Relaxed structures from a DFT study of SiH2I2 adsorbed on bare hexagonal La2O3(0001)

They can include metastable forms and reference structures, such as a clean host or a free molecule. Learned potentials proposed many of the starting structures, and made any amorphous part.

A slab (H2I2La36O54Si), relaxed in r2SCAN+rVV10 with the first 45 atoms held:
95
Lattice="11.7859 0 0 -5.893 10.2069 0 0 0 31" pbc="T T F"
O 1.963 1.134 5
O 5.891 1.134 5
O 9.82 1.134 5
O -0.001 4.536 5
O 3.927 4.536 5
O 7.856 4.536 5
O -1.966 7.938 5
O 1.963 7.938 5
O 5.891 7.938 5
La -0.001 2.267 5.603
La 3.928 2.267 5.603
La 7.856 2.267 5.603
La -1.965 5.67 5.603
La 1.963 5.67 5.603
La 5.892 5.67 5.603
La -3.93 9.072 5.603
La -0.001 9.072 5.603
La 3.928 9.072 5.603
O 3.926 0 7.106
O 7.855 0 7.106
O 11.784 0 7.106
O 1.962 3.402 7.106
O 5.891 3.402 7.106
O 9.819 3.402 7.106
O -0.002 6.805 7.106
O 3.926 6.805 7.106
O 7.855 6.805 7.106
La 1.96 1.131 8.585
La 5.888 1.131 8.585
La 9.817 1.131 8.585
La -0.005 4.533 8.585
La 3.924 4.533 8.585
La 7.853 4.533 8.585
La -1.969 7.936 8.585
La 1.96 7.936 8.585
La 5.888 7.936 8.585
O -0.004 2.265 9.241
O 3.924 2.265 9.241
O 7.853 2.265 9.241
O -1.968 5.668 9.241
O 1.96 5.668 9.241
O 5.889 5.668 9.241
O -3.933 9.07 9.241
O -0.004 9.07 9.241
O 3.924 9.07 9.241
O 1.969 1.09 10.974
O 9.785 1.131 11.035
O -1.989 7.964 10.986
O 5.928 7.976 10.98
O 5.892 1.127 11.055
O 3.903 4.527 11.083
O 7.873 4.494 11.066
O 0.009 4.555 11.085
O 1.95 7.941 11.106
La 0.011 2.24 11.695
La 3.893 2.246 11.69
La 7.842 2.244 11.677
La -1.977 5.711 11.677
La 1.971 5.678 11.721
La 5.894 5.702 11.703
La -3.928 9.071 11.677
La -0.04 9.058 11.702
La 3.959 9.053 11.701
O 4.27 6.955 13.102
O 3.886 0.045 13.198
O 7.887 0.013 13.25
O 1.852 2.992 13.222
O 5.833 3.42 13.238
O 7.856 6.769 13.169
O -0.314 6.908 13.168
O -0.043 0.136 13.264
O -1.779 3.349 13.326
O 1.992 5.665 14.144
La -0.055 4.627 14.6
La 2.046 1.093 14.685
La 5.888 1.146 14.696
La 9.739 1.066 14.685
La 3.994 4.499 14.721
La 7.852 4.542 14.699
La -1.972 7.92 14.731
La 5.872 7.903 14.731
La 1.937 7.978 14.688
O 7.853 2.275 15.249
O 3.879 9.04 15.236
O 3.954 2.26 15.342
O -1.974 5.648 15.327
O 5.914 5.635 15.346
O -3.939 9.055 15.264
O -0.003 9.094 15.272
O 0.012 2.34 15.841
I 1.948 5.682 17.347
Si -0.036 2.41 17.464
H -0.626 3.67 17.96
H 1.279 2.098 18.07
I 10.205 0.626 18.251

A slab (H2I2La36O54Si), relaxed in r2SCAN+rVV10 with the first 45 atoms held:
95
Lattice="11.7859 0 0 -5.893 10.2069 0 0 0 31" pbc="T T F"
O 1.963 1.134 5
O 5.891 1.134 5
O 9.82 1.134 5
O -0.001 4.536 5
O 3.927 4.536 5
O 7.856 4.536 5
O -1.966 7.938 5
O 1.963 7.938 5
O 5.891 7.938 5
La -0.001 2.267 5.603
La 3.928 2.267 5.603
La 7.856 2.267 5.603
La -1.965 5.67 5.603
La 1.963 5.67 5.603
La 5.892 5.67 5.603
La -3.93 9.072 5.603
La -0.001 9.072 5.603
La 3.928 9.072 5.603
O 3.926 0 7.106
O 7.855 0 7.106
O 11.784 0 7.106
O 1.962 3.402 7.106
O 5.891 3.402 7.106
O 9.819 3.402 7.106
O -0.002 6.805 7.106
O 3.926 6.805 7.106
O 7.855 6.805 7.106
La 1.96 1.131 8.585
La 5.888 1.131 8.585
La 9.817 1.131 8.585
La -0.005 4.533 8.585
La 3.924 4.533 8.585
La 7.853 4.533 8.585
La -1.969 7.936 8.585
La 1.96 7.936 8.585
La 5.888 7.936 8.585
O -0.004 2.265 9.241
O 3.924 2.265 9.241
O 7.853 2.265 9.241
O -1.968 5.668 9.241
O 1.96 5.668 9.241
O 5.889 5.668 9.241
O -3.933 9.07 9.241
O -0.004 9.07 9.241
O 3.924 9.07 9.241
O -1.997 7.919 10.947
O 1.993 1.129 11.033
O 7.908 4.532 10.992
O 0.01 4.563 11.03
O 5.914 7.986 10.993
O 9.763 1.1 11.066
O 5.878 1.157 11.089
O 1.978 7.913 11.087
O 3.854 4.493 11.184
La -0.027 2.253 11.691
La 7.834 2.315 11.674
La -1.949 5.697 11.68
La 5.918 5.686 11.685
La -0.063 9.034 11.67
La 3.956 9.03 11.674
La -3.896 9.071 11.681
La 3.916 2.217 11.759
La 1.913 5.684 11.757
O 6.09 3.612 13.117
O -0.19 6.917 13.091
O 4.202 6.874 13.118
O -1.956 9.974 13.091
O 7.854 6.803 13.183
O 0.027 0.147 13.297
O -1.825 3.356 13.292
O 1.908 10.172 13.257
O 1.476 3.125 13.352
O 3.979 2.239 14.499
O 1.968 5.727 14.523
La 5.944 1.058 14.611
La 9.697 1.063 14.615
La 4.048 4.603 14.589
La 1.931 8.018 14.614
La 1.933 1.141 14.724
La -0.01 4.511 14.722
La 7.863 4.557 14.696
La -1.968 7.936 14.693
La 5.914 7.936 14.698
O 7.811 2.268 15.175
O 3.908 9.037 15.184
O -1.929 5.661 15.302
O -3.919 9.11 15.3
O 5.916 5.685 15.36
O 0 9.069 15.351
O -0.235 2.136 15.932
I 2.546 3.696 17.352
Si -0.352 2.071 17.555
I 9.31 0.866 18.154
H 0.671 1.218 18.187
H -0.558 3.389 18.184

A slab (H2I2La36O54Si), relaxed in r2SCAN+rVV10 with the first 45 atoms held:
95
Lattice="11.7859 0 0 -5.893 10.2069 0 0 0 31" pbc="T T F"
O 1.963 1.134 5
O 5.891 1.134 5
O 9.82 1.134 5
O -0.001 4.536 5
O 3.927 4.536 5
O 7.856 4.536 5
O -1.966 7.938 5
O 1.963 7.938 5
O 5.891 7.938 5
La -0.001 2.267 5.603
La 3.928 2.267 5.603
La 7.856 2.267 5.603
La -1.965 5.67 5.603
La 1.963 5.67 5.603
La 5.892 5.67 5.603
La -3.93 9.072 5.603
La -0.001 9.072 5.603
La 3.928 9.072 5.603
O 3.926 0 7.106
O 7.855 0 7.106
O 11.784 0 7.106
O 1.962 3.402 7.106
O 5.891 3.402 7.106
O 9.819 3.402 7.106
O -0.002 6.805 7.106
O 3.926 6.805 7.106
O 7.855 6.805 7.106
La 1.96 1.131 8.585
La 5.888 1.131 8.585
La 9.817 1.131 8.585
La -0.005 4.533 8.585
La 3.924 4.533 8.585
La 7.853 4.533 8.585
La -1.969 7.936 8.585
La 1.96 7.936 8.585
La 5.888 7.936 8.585
O -0.004 2.265 9.241
O 3.924 2.265 9.241
O 7.853 2.265 9.241
O -1.968 5.668 9.241
O 1.96 5.668 9.241
O 5.889 5.668 9.241
O -3.933 9.07 9.241
O -0.004 9.07 9.241
O 3.924 9.07 9.241
O 1.958 1.131 11.039
O 5.891 1.132 11.039
O 9.817 1.153 11.016
O 0.012 4.523 11.018
O 3.924 4.535 11.024
O 7.837 4.523 11.018
O 1.938 7.924 11.036
O 5.91 7.925 11.035
O -1.969 7.954 11.023
La -0.011 2.262 11.681
La 3.924 2.266 11.679
La 7.86 2.262 11.681
La -1.969 5.666 11.685
La 1.962 5.665 11.675
La 5.887 5.665 11.675
La -3.929 9.072 11.692
La -0.009 9.072 11.692
La 3.925 9.077 11.687
O 2.02 10.188 13.122
O 5.829 10.188 13.122
O 3.924 0.013 13.151
O 1.968 3.418 13.167
O 5.881 3.418 13.167
O -1.969 3.496 13.176
O -3.842 6.726 13.206
O -0.096 6.727 13.206
O 3.926 6.832 13.151
La 1.972 1.143 14.641
La 5.877 1.143 14.641
La 0.071 4.502 14.631
La 7.778 4.502 14.632
La 9.818 1.111 14.676
La 3.925 4.53 14.669
La 1.982 7.939 14.666
La 5.867 7.939 14.666
La -1.968 7.991 14.703
O -3.955 9.092 15.143
O 0.018 9.093 15.143
O 0.006 2.246 15.169
O 7.843 2.246 15.169
O 3.924 2.267 15.248
O 1.978 5.673 15.223
O 5.871 5.673 15.225
O 3.924 9.064 15.285
O -1.968 5.643 15.55
H -0.61 4.504 17.077
H 8.465 4.503 17.081
Si -1.966 5.159 17.205
I -1.966 7.551 18.072
I -1.96 4.077 19.629

A slab (H2I2La36O54Si), relaxed in r2SCAN+rVV10 with the first 45 atoms held:
95
Lattice="11.7859 0 0 -5.893 10.2069 0 0 0 31" pbc="T T F"
O 1.963 1.134 5
O 5.891 1.134 5
O 9.82 1.134 5
O -0.001 4.536 5
O 3.927 4.536 5
O 7.856 4.536 5
O -1.966 7.938 5
O 1.963 7.938 5
O 5.891 7.938 5
La -0.001 2.267 5.603
La 3.928 2.267 5.603
La 7.856 2.267 5.603
La -1.965 5.67 5.603
La 1.963 5.67 5.603
La 5.892 5.67 5.603
La -3.93 9.072 5.603
La -0.001 9.072 5.603
La 3.928 9.072 5.603
O 3.926 0 7.106
O 7.855 0 7.106
O 11.784 0 7.106
O 1.962 3.402 7.106
O 5.891 3.402 7.106
O 9.819 3.402 7.106
O -0.002 6.805 7.106
O 3.926 6.805 7.106
O 7.855 6.805 7.106
La 1.96 1.131 8.585
La 5.888 1.131 8.585
La 9.817 1.131 8.585
La -0.005 4.533 8.585
La 3.924 4.533 8.585
La 7.853 4.533 8.585
La -1.969 7.936 8.585
La 1.96 7.936 8.585
La 5.888 7.936 8.585
O -0.004 2.265 9.241
O 3.924 2.265 9.241
O 7.853 2.265 9.241
O -1.968 5.668 9.241
O 1.96 5.668 9.241
O 5.889 5.668 9.241
O -3.933 9.07 9.241
O -0.004 9.07 9.241
O 3.924 9.07 9.241
O 1.97 1.09 10.974
O 9.785 1.131 11.036
O -1.989 7.965 10.986
O 5.928 7.976 10.98
O 5.892 1.127 11.055
O 3.903 4.527 11.082
O 7.873 4.494 11.067
O 0.009 4.555 11.085
O 1.95 7.941 11.106
La 0.011 2.24 11.695
La 3.893 2.247 11.689
La 7.842 2.244 11.677
La -1.976 5.711 11.677
La 1.97 5.678 11.722
La 5.894 5.702 11.703
La -3.928 9.071 11.677
La -0.039 9.058 11.702
La 3.959 9.053 11.701
O 4.269 6.955 13.102
O 3.885 0.045 13.199
O 1.853 2.992 13.221
O 5.834 3.421 13.238
O 7.856 6.769 13.17
O -0.313 6.909 13.167
O 7.887 0.013 13.25
O -0.041 0.135 13.263
O -1.778 3.349 13.326
O 1.991 5.665 14.145
La -0.055 4.626 14.602
La 2.049 1.092 14.684
La 5.889 1.146 14.695
La 9.74 1.066 14.684
La 3.994 4.499 14.721
La 7.852 4.542 14.699
La -1.972 7.92 14.732
La 5.872 7.903 14.732
La 1.938 7.978 14.687
O 7.854 2.275 15.249
O 3.88 9.041 15.236
O 3.955 2.26 15.342
O -1.974 5.649 15.327
O 5.914 5.635 15.347
O -3.939 9.054 15.266
O -0.002 9.094 15.272
O 0.013 2.337 15.84
I 1.952 5.683 17.348
Si -0.027 2.401 17.463
H -0.61 3.66 17.969
H 1.291 2.082 18.058
I 10.215 0.617 18.253

A slab (H2I2La36O54Si), relaxed in r2SCAN+rVV10 with the first 45 atoms held:
95
Lattice="11.7859 0 0 -5.893 10.2069 0 0 0 31" pbc="T T F"
O 1.963 1.134 5
O 5.891 1.134 5
O 9.82 1.134 5
O -0.001 4.536 5
O 3.927 4.536 5
O 7.856 4.536 5
O -1.966 7.938 5
O 1.963 7.938 5
O 5.891 7.938 5
La -0.001 2.267 5.603
La 3.928 2.267 5.603
La 7.856 2.267 5.603
La -1.965 5.67 5.603
La 1.963 5.67 5.603
La 5.892 5.67 5.603
La -3.93 9.072 5.603
La -0.001 9.072 5.603
La 3.928 9.072 5.603
O 3.926 0 7.106
O 7.855 0 7.106
O 11.784 0 7.106
O 1.962 3.402 7.106
O 5.891 3.402 7.106
O 9.819 3.402 7.106
O -0.002 6.805 7.106
O 3.926 6.805 7.106
O 7.855 6.805 7.106
La 1.96 1.131 8.585
La 5.888 1.131 8.585
La 9.817 1.131 8.585
La -0.005 4.533 8.585
La 3.924 4.533 8.585
La 7.853 4.533 8.585
La -1.969 7.936 8.585
La 1.96 7.936 8.585
La 5.888 7.936 8.585
O -0.004 2.265 9.241
O 3.924 2.265 9.241
O 7.853 2.265 9.241
O -1.968 5.668 9.241
O 1.96 5.668 9.241
O 5.889 5.668 9.241
O -3.933 9.07 9.241
O -0.004 9.07 9.241
O 3.924 9.07 9.241
O 5.929 1.144 10.974
O 9.782 1.135 10.986
O 7.838 4.479 10.98
O 3.909 4.562 11.036
O 1.947 1.109 11.085
O 0.04 4.535 11.066
O 1.965 7.935 11.055
O 5.879 7.941 11.106
O -1.974 7.958 11.083
La -0.046 2.25 11.678
La 3.954 2.265 11.695
La 7.854 2.26 11.677
La -1.995 5.646 11.703
La 5.921 5.645 11.7
La 1.972 5.687 11.677
La -3.937 9.056 11.722
La -0.004 9.106 11.689
La 3.916 9.107 11.702
O 7.894 6.427 13.102
O 7.793 0.008 13.197
O 11.535 0.21 13.168
O 4.222 0.295 13.221
O -1.94 3.413 13.17
O -0.049 6.836 13.237
O 2.097 3.261 13.326
O 5.75 3.362 13.264
O 3.927 6.764 13.251
O -3.915 9.044 14.146
La 1.856 1.128 14.602
La 5.965 1.075 14.684
La 9.829 1.142 14.73
La -0.011 4.529 14.7
La 3.942 4.634 14.685
La 7.874 4.564 14.731
La -1.904 7.892 14.72
La 1.948 7.928 14.695
La 5.84 7.934 14.688
O 5.893 5.722 15.235
O 0.009 2.278 15.326
O 7.863 2.278 15.265
O -1.927 5.662 15.347
O 1.952 5.662 15.251
O 0.016 9.045 15.339
O 3.904 9.057 15.273
O 3.87 2.215 15.841
I -3.944 9.069 17.348
Si 3.796 2.216 17.464
H 2.415 2.098 17.974
H 4.731 1.232 18.057
I 4.57 4.446 18.249
